{"formula": "ordered In0.5Ga0.5As", "sg": "P3m1, no. 156", "xc": "HSE", "energy of formation [eV per atom]": -0.37}
{"formula": "Ag2Al", "sg": "Cmmm", "xc": "RPA@r2SCAN", "energy of formation [eV per atom]": -0.03}
{"formula": "ordered SrSn2Sb0.5As1.5", "sg": "Cm, no. 8", "xc": "optB88-vdW", "energy of formation [eV per atom]": -0.55}
{"formula": "ordered KBr0.25Cl0.75", "sg": "Imm2, no. 44", "xc": "r²SCAN", "energy of formation [eV per atom]": -2.13}
{"formula": "SrSn2Sb2", "sg": "R-3m, no. 166", "xc": "PET-OMat-S (machine-learned potential)", "energy of formation [eV per atom]": -0.36}
{"formula": "InGaZnO4", "sg": "Imma, no. 74", "xc": "r²SCAN", "energy of formation [eV per atom]": -1.85}
{"formula": "In2Ga2AlAs5", "sg": "I-4m2", "xc": "GGA-PBEsol", "energy of formation [eV per atom]": -0.28}
{"formula": "CsNO2", "sg": "C2, no. 5", "xc": "HSE", "energy of formation [eV per atom]": -0.93, "measured": "CsNO2 (Pm-3m): formation enthalpy = -85 kcal/mol (298 K)"}